DFT results

TPSS gives RbNaMg2P2 (P4mm) a CBM effective mass of 0.21 mₑ.
DFT-PBEsol gives InAlGaB2N5 (Cm, monoclinic) a CBM effective mass of 0.36 mₑ.
DFT-PBEsol predicts that VGaO4 (Cmcm, orthorhombic) has a CBM effective mass of 2.89 mₑ.
DFT-PBEsol predicts that BaSnTeO6 (P-6c2) has a CBM effective mass of 0.46 mₑ.
GLLB-SC predicts that Si2Se3S (C2, monoclinic) has a CBM effective mass of 0.51 mₑ.
DFT-HSE06 predicts that ZnCu2Cl4 (P-42m, tetragonal) has a CBM effective mass of 0.37 mₑ.
GLLB-SC gives Zn2Cl3Br (Pmm2) a CBM effective mass of 0.40 mₑ.
DFT (LDA) predicts that BiTlAg2Cl6 (R3, rhombohedral) has a CBM effective mass of 3.17 mₑ.
DFT-HSE06 gives GeSiS2Se2 (C2) a CBM effective mass of 0.80 mₑ.
DFT (LDA) predicts that Mg2Cd2S3Se (Amm2, orthorhombic) has a CBM effective mass of 0.16 mₑ.
DFT-PBEsol gives NiGeO3 (R-3) a CBM effective mass of 1.34 mₑ.
r2SCAN+SOC predicts that RaSnCl3F3 (P1) has a CBM effective mass of 0.61 mₑ.